Computed values

We ran DFT-LDA on Al substituting for B (site 2 of 3) in KB3S5 (P1, No. 1) (1 in every 12 substituted) and found that its calculated maximum bandgap in the neighbourhood of the Fermi energy is 2.332 eV and its calculated energy gap between occupied and unoccupied states is 2.332 eV.